First-principles data

## Pb2Mn(BO3)2 in C2/m
r2SCAN+U results
density of states effective mass for electrons: 0.52 m₀
effective DOS Nc (T = 300 K): 9.5e+18 per cm³
energy of the next same-spin conduction band above the lowest conduction band: 0.83 eV
hole eff. mass: 38 m₀
hole density-of-states effective mass: 21 m₀
300 K effective density of valence-band states NV: 2.4e+21 per cm³